Computed values

the reaction SiH2I2* → SiHI2* + H* on Ni/Si-terminated NiSi(111) precovered with 2.6 PF3 per nm², 1.16 nm² cell by rev-vdW-DF2 (remark: not checked against measurements; it may split as it lands; an adsorbed state may be short-lived) -> energy of reaction with all species adsorbed separately -1.46 eV
otherwise clean Si0.5Ge0.5(001)-(2×1) strained to the Si lattice constant (−2.0%), reaction NH* → N* + H* (decomposition of an adsorbed fragment; the group's H moves to a surface Ge atom that is bonded to its site) bridging neighbouring atoms of two dimers in one row (Si and Si), 2.36 nm² cell by r2SCAN+rVV10 (remark: not checked against measurements; one random arrangement of the alloy; the surface rearranged as it relaxed) -> reaction energy 0.62 eV, ΔE_rxn, product at the best site found 0.41 eV
SiH3SiH2SiH2–H bond-breaking step Si3H8* → SiH3SiH2SiH2* + H* on Si-terminated NbSi2(10-12) with 7.8 CH3 nm⁻² preadsorbed, 1.53 nm² cell by r2SCAN+rVV10//rev-vdW-DF2 (remark: not checked against measurements; the surface itself rearranges; it may split as it lands; an adsorbed state may be short-lived; may include a further rebuilding of the surface) -> energy of reaction with all species adsorbed separately -0.31 eV
F-saturated diamond(111) surface with each top C bearing one F, etch step (*C)3CF + F(g) → (*C)2CF2 + *C• (F• breaking the C-C back bond), 0.88 nm² cell by RPBE//r2SCAN+rVV10 (remark: not checked against measurements; its electronic state is in doubt) -> reaction energy from the separated reactants to the product 5.39 eV
surface reaction CH3CH2CH(a) → CH3CH2C(a) + H(a) on the Si termination of HfSi(210) (unit cell axes b < c < a) by r2SCAN+rVV10//rev-vdW-DF2 (remark: not checked against measurements) -> energy of reaction with all species adsorbed separately 0.43 eV
pristine (001) facet of anatase TiO2, etch step ClF3(g) → ClF (near the surface, with no covalent bond to it) + 2 F (each on 1 Ti), with the surface's O-O formed, and Ti-O parted (ClF3 breaking its Cl-F bond), 1.28 nm² cell by ωB97M-V//r2SCAN+rVV10 (remark: not checked against measurements; other bonds change too; the surface is metastable, as it has a lower form) -> reaction energy from the separated reactants to the product -3.57 eV
the reaction SiH2Br2* → SiH2Br* + Br* on Mo(111) by r2SCAN+rVV10//rev-vdW-DF2 (remark: not checked against measurements) -> energy of reaction with all species adsorbed separately -3.22 eV
the reaction AlH2Cl* → AlH2* + Cl* on Al/Cu-terminated η2-CuAl(001) (axes b < c < a) by RPBE//rev-vdW-DF2 (remark: this method puts whole depositions too far uphill) -> energy of reaction with all species adsorbed separately 0.14 eV
reaction Si(CH3)(OC(CH3)(CHC(CH3)(O)))* → acac* + SiCH3* on Pt(111), acac: acetylacetonate by RPBE//rev-vdW-DF2 (remark: not checked against measurements) -> energy of reaction with all species adsorbed separately 0.46 eV
the reaction Al(CH3CH(CH2)CH3)F2* → Al(CH3CH(CH2)CH3)F* + F* on Al-terminated D023-ZrAl3(110) by RPBE//rev-vdW-DF2 (remark: this method puts whole depositions too far uphill) -> energy of reaction with all species adsorbed separately 0.24 eV
CH2CHCCH* → CHCHCCH* + H* on the Al-terminated NiAl(100) surface by r2SCAN+rVV10//rev-vdW-DF2 (remark: not checked against measurements) -> energy of reaction with all species adsorbed separately 0.12 eV
amorphous La2Si2O7, reaction La-O + CH3OH → La-OCH3 + H-O of one molecule with one La-O bond, lowest found in a search over such bonds by r2SCAN on r2SCAN+rVV10 geometries (remark: the same calculation in r2SCAN+rVV10 missed its lab check on reaction energies; a learned potential made the glass; the search is unsure in glasses with a metal; the attacked bond doesn't fully break) -> energy of the product minus that of the free molecule plus the empty glass -0.66 eV
amorphous La2Hf2O7, reaction La-O + HCl → La-Cl + H-O of one molecule with one La-O bond, at one 2.55 Å bond picked as typical, with the attacked La bonded to 8 O, and the leaving O to 1 Hf and 3 La at angles of 101°, 111° and 115° to the bond by r2SCAN+rVV10 (remark: this method missed its lab check on reaction energies; a learned potential made the glass; other bonds change too; the search is unsure in glasses with a metal; the molecule falls apart with no barrier; the attacked bond doesn't fully break; includes a lasting rearrangement of the glass) -> energy of the product minus that of the free molecule plus the empty glass -0.32 eV
elementary step *Al(CH3CH(CH2)CH3)3Cl → *Al(CH3CH(CH2)CH3)3 + *Cl over the Al-terminated RuAl (100) facet by optB88-vdW//rev-vdW-DF2 (remark: this method puts whole depositions too far uphill) -> energy of reaction with all species adsorbed separately 0.00 eV
amorphous Si3N4 with F and NH surface densities of 4.3 and 4.3 nm⁻², respectively, etch step (*N)2(*NH)SiF + HF(g) + HF(g) → (*N)(*NH)SiF2 + *NH + HF(g) (HF breaking the Si-N back bond (to *N), with a second HF as the proton's relay), at the Si that starts bonded to F at 1.59, N at 1.69, N at 1.80 and N at 1.84 Å, whose 1.80 Å bond breaks, 1.16 nm² cell by r2SCAN+rVV10 (remark: not checked against measurements; its edge-sharing tetrahedra may be unusually reactive; one patch of a glass that a learned potential made; one site of one small amorphous model; the surface is metastable, as it has a lower form) -> energy of the adsorbed products relative to the separated reactants -0.95 eV
the reaction ScCp2Cl* + Si* → ScCp2* + SiCl* on Sc/Si-terminated ScSi(010) (axes c < a < b) by r2SCAN+rVV10//rev-vdW-DF2 (remark: this method puts whole depositions too far uphill; a bond is so stretched that an adsorbate may be little more than its pieces) -> energy of reaction with all species adsorbed separately 1.32 eV
amorphous SiBCN with 8 at.% H (Si28B24N54C8H10 model), reaction B-C + CH3OH → B-OCH3 + H-C of one molecule with one B-C bond, at one 1.53 Å bond picked for a low transition state, with the attacked B bonded to 2 N and 1 C, and the leaving C to 2 B and 2 Si at angles of 86°, 113° and 129° to the bond by rev-vdW-DF2 on r2SCAN+rVV10 geometries (remark: the same calculation in r2SCAN+rVV10 missed its lab check on reaction energies; the glass is a bond-switching model; this glass's gap and easiest reactions may be those of defects) -> energy of the product minus that of the free molecule plus the empty glass -0.36 eV
a-ZnSnO3, reaction Zn-O + H2O → Zn-OH + H-O of one molecule with one Zn-O bond, at one 2.01 Å bond picked for a low transition state, with the attacked Zn bonded to 4 O, and the leaving O to 2 Sn and 1 Zn at angles of 98° and 132° to the bond by r2SCAN on r2SCAN+rVV10 geometries (remark: the same calculation in r2SCAN+rVV10 missed its lab check on reaction energies; a learned potential made the glass; other bonds change too; the search is unsure in glasses with a metal; includes a lasting rearrangement of the glass) -> energy of the product minus that of the free molecule plus the empty glass -0.02 eV
amorphous In2O3, reaction In-O + H2 → In-H + H-O of one molecule with one In-O bond, at one 2.24 Å bond picked as typical, with the attacked In bonded to 6 O, and the leaving O to 4 In at angles of 97°, 99° and 111° to the bond by r2SCAN on r2SCAN+rVV10 geometries (remark: the same calculation in r2SCAN+rVV10 missed its lab check on reaction energies; a learned potential made the glass; other bonds change too; the search is unsure in glasses with a metal; reducing the cations instead may be far more favourable) -> energy of the product minus that of the free molecule plus the empty glass 1.01 eV
RuO2 (110) surface, no adsorbates, etch step *Ru + *OH + HBr(g) → *Ru-Br + H2O(g) (HBr turning OH into H2O; once the site has reacted with 1 HBr), 1.18 nm² cell by rev-vdW-DF2//r2SCAN+rVV10 (remark: not checked against measurements; its electronic state is in doubt; r2SCAN+rVV10's magnetism here may be an artefact) -> reaction energy ΔE = E(separated products) − E(separated reactants) 0.53 eV, most favorable ΔE_r among the sites examined, with reactants and products both at infinite separation -0.37 eV, reaction energy before product desorption, relative to the separated reactants -1.62 eV
surface reaction cyclo[CH2CH2CH2CH2CH2]* → cyclo[CH2CH2CH2CH2CH]* + H* over the Al-terminated (10-11) plane of Ni2Al3 by optB88-vdW//rev-vdW-DF2 (remark: not checked against measurements) -> energy of reaction with all species adsorbed separately -0.52 eV
InF3 (01-12), ligand transfer F* + SiCl4 → Cl* + SiFCl3, which hands Cl to a top In atom (originally bonded to 6 F; already with 2 Cl in place of as many F), 1.17 nm² cell by r2SCAN+rVV10 (remark: not checked against measurements; a state may be metastable) -> ΔE (separated reactants → separated products, most stable surface structure found) -0.44 eV
bixbyite Y2O3(111) with a bridging hydroxyl coverage of 3.1 OH/nm², reaction OH* + CF3COOH → O2CCF3* + H2O (surface group's replacement), 1.94 nm² cell by rev-vdW-DF2//r2SCAN+rVV10 (remark: not checked against measurements) -> net reaction energy including product desorption, from separated reactants to separated products -1.07 eV
N(CH3)2* dissociation to CH3NCH2* + H* on the Si-terminated (011) surface of MnP-type RhSi, axes ordered b < a < c, with a precoverage of 12.6 Si per nm², 1.58 nm² cell by rev-vdW-DF2 (remark: not checked against measurements; the surface itself rearranges; the search may have missed a lower arrangement of the layer) -> energy of reaction with all species adsorbed separately -0.30 eV